Simulation summary

* HfO2:(Y,Ta) in the polar Pca2₁ phase, on 6.25% and 6.25% of cation sites respectively, (001) epitaxial film, biaxial strain of -2%, alloy modelled by one Hf28Y2Ta2O64 SQS, spatially uniform switching by oxygen transit through the metal planes, via Pbcm: LDA (remark: the same calculation in r2SCAN+rVV10 missed its lab check; real films switch at far lower fields) intrinsic coercive field for forward switching, from the steepest slope of the energy path 22.4 MV/cm, backward intrinsic coercive field (maximum-slope estimate from the switching path) 24.2 MV/cm